* NbOI2 (C2, monoclinic): r2SCAN+rVV10 and r2SCAN (remark: signs depend on the cell's orientation) piezoelectric charge constant (d14) -0.9 pC/N, piezoelectric charge constant (d16) 1.6 pC/N, piezoelectric charge constant (d21) -9.1 pC/N, piezoelectric charge constant (d22) 41.7 pC/N, piezoelectric charge constant (d23) -4.0 pC/N, piezoelectric charge constant (d25) -2.1 pC/N
* Ca3In2As4 (Pnnm, orthorhombic): r2SCAN + SOC (remark: The undoped crystal's own electrons and holes change the coefficient by 10 μV/K or more up to 10¹⁸ per cm³ at 900 K, and the second set's often at heavier doping and lower temperature too. Those values hang on the gap, and on giving electrons and holes the same relaxation time. r2SCAN usually makes a gap too narrow. HSE06 gives these bands a gap of 0.82 eV) conductivity-to-relaxation-time ratio (undoped, c direction, 300 K) 2.9e-06 ×10¹⁸ per Ω m s, conductivity-to-relaxation-time ratio (undoped, c direction, 600 K) 0.0046 ×10¹⁸ per Ω m s, conductivity-to-relaxation-time ratio (undoped, c direction, 900 K) 0.085 ×10¹⁸ per Ω m s
* Y4AgBiS8 (R3m, rhombohedral): r2SCAN+rVV10 one-dimensional r.m.s. amplitude of vibration of silver atoms at 0 K 0.052 Å, one-dimensional r.m.s. amplitude of vibration of yttrium atoms at 0 K 0.043 Å, one-dimensional r.m.s. amplitude of vibration of bismuth atoms at 0 K 0.037 Å, one-dimensional r.m.s. amplitude of vibration of sulfur atoms at 0 K 0.054 Å
* TiRuRhAl (F-43m, cubic), p-type conduction: HSE06 + SOC maximum power factor divided by relaxation time at room temperature 8.9 ×10¹⁰ W/(m K² s), maximum power factor divided by relaxation time at 600 K 27 ×10¹⁰ W/(m K² s), maximum power factor divided by relaxation time at 900 K 51 ×10¹⁰ W/(m K² s)